Computed values

SrAu2GaAl (P4/nmm, no. 129); r²SCAN; states at Fermi level with spin-orbit coupling 0.42 per eV per atom
Y(SeO3)F (P21/c); r²SCAN; mean Bader basin volume (Y) 12.1 Å³; mean Bader basin volume (Se) 13.6 Å³; mean Bader basin volume (O) 14.1 Å³; mean Bader basin volume (F) 12.9 Å³